Calculated properties

DFT-r2SCAN gives a neutral Sn vacancy defect (Vac<sub>Sn</sub>) in ordered Si<sub>0.5</sub>Ge<sub>0.25</sub>Sn<sub>0.25</sub> [P3m1] (36-atom cell, μ<sub>i</sub> = μ<sub>i</sub>(pure element)) a formation energy E<sub>f</sub> of 3.0 eV.

MACE-MPA-0 (machine-learned potential) predicts that a neutral C vacancy defect (Vac<sub>C</sub>) in rock-salt hafnium carbide [Fm-3m] (32-atom simulation cell, C-rich chemical potentials) has a formation energy E<sub>f</sub> of 1.5 eV.

optB88-vdW predicts that a neutral S-on-Se antisite defect (S<sub>Se</sub>) (site 1 of 3) in W<sub>2</sub>Ta<sub>2</sub>S<sub>5</sub>Se<sub>3</sub> [Cm] (24-atom cell, μ<sub>i</sub> = μ<sub>i</sub>(pure element)) (remark: doubtful: it includes the strain energy of another functional's geometry) has a formation energy E<sub>f</sub> of -1.0 eV.

PET-OMat-S (machine-learned potential) gives a neutral Sb vacancy (site 1 of 2) in GeSb2SeTe3 [R3m] (28-atom cell, from the pure elements) (remark: doubtful: it includes the strain energy of another functional's geometry) a formation energy E<sub>f</sub> of 0.9 eV.

DFT-PBE gives a neutral N vacancy defect (Vac<sub>N</sub>) (site 3 of 3) in ordered Sc<sub>0.6</sub>Al<sub>0.4</sub>N [R-3m] (40-atom cell, μ<sub>i</sub> = μ<sub>i</sub>(pure element)) (remark: doubtful: it includes the strain energy of another functional's geometry) a formation energy E<sub>f</sub> of 3.3 eV.

BLYP predicts that a neutral Zr vacancy defect (Vac<sub>Zr</sub>) in TiZr<sub>2</sub>N<sub>3</sub> [P-3m1] (24-atom cell, μ<sub>i</sub> = μ<sub>i</sub>(pure element)) (remark: doubtful: it includes the strain energy of another functional's geometry) has a formation energy E<sub>f</sub> of 1.7 eV.

SevenNet-0 (machine-learned potential) predicts that a neutral Mg-on-In antisite defect (Mg<sub>In</sub>) (next to 8 In, 3 La and 1 Mg) in In<sub>9</sub>MgLa<sub>2</sub> [P-3m1] (36-atom cell, μ<sub>i</sub> = μ<sub>i</sub>(pure element)) has a formation energy E<sub>f</sub> of 0.2 eV.

DFT-PBEsol gives a neutral Ba vacancy defect (Vac<sub>Ba</sub>) in cubic double perovskite OsCaBa<sub>2</sub>O<sub>6</sub> (30-atom cell, μ<sub>i</sub> = μ<sub>i</sub>(pure element)) (remark: doubtful: it includes the strain energy of another functional's geometry) a formation energy E<sub>f</sub> of 6.2 eV.

MACE-MPA-0 (machine-learned potential) predicts that the neutral H interstitial (H<sub>i</sub>) in B1 indium nitride (32-atom simulation cell, N-rich chemical potentials) has a formation energy E<sub>f</sub> of 0.8 eV.

DFT-PBEsol gives a neutral O vacancy in LiAuO [Cmme] (24-atom cell, from the pure elements) a formation energy E<sub>f</sub> of 2.4 eV.

MS2 predicts that a neutral K vacancy defect (Vac<sub>K</sub>) in potassium hexahydridoplatinate (K<sub>2</sub>PtH<sub>6</sub>) [Fm-3m] (36-atom cell, μ<sub>i</sub> = μ<sub>i</sub>(pure element)) (remark: doubtful: it includes the strain energy of another functional's geometry) has a formation energy E<sub>f</sub> of 5.1 eV.

PET-OMat-S (machine-learned potential) predicts that a neutral Te vacancy in SnSb2S2Te2 [R-3m] (28-atom cell, from the pure elements) has a formation energy E<sub>f</sub> of -0.1 eV.

PET-OMat-S+D3(BJ) (machine-learned potential) predicts that a neutral Mo vacancy defect (Vac<sub>Mo</sub>) (next to 6 Se) in MoWSe<sub>3</sub>Te [P3m1] (36-atom cell, μ<sub>i</sub> = μ<sub>i</sub>(pure element)) has a formation energy E<sub>f</sub> of 4.7 eV.

PBEsol+D3(BJ) predicts that a neutral Ge vacancy defect (Vac<sub>Ge</sub>) (next to 3 Ge and 1 Sn) in ordered Sn<sub>0.25</sub>Ge<sub>0.75</sub> [P6<sub>3</sub>mc] (32-atom simulation cell, Ge-rich chemical potentials) has a formation energy E<sub>f</sub> of 1.4 eV.

PET-MAD-S 1.6 (machine-learned potential) predicts that a neutral Nb interstitial (Nb<sub>i</sub>) in Nb<sub>3</sub>S<sub>4</sub> [P6<sub>3</sub>/m] (28-atom simulation cell, Nb-rich chemical potentials) has a formation energy E<sub>f</sub> of 2.3 eV.

MACE-MPA-0 (machine-learned potential) gives a neutral O vacancy defect (Vac<sub>O</sub>) (3-fold site) in NbK<sub>3</sub>O<sub>8</sub> [I-42m] (24-atom cell, μ<sub>i</sub> = μ<sub>i</sub>(pure element)) a formation energy E<sub>f</sub> of -0.1 eV.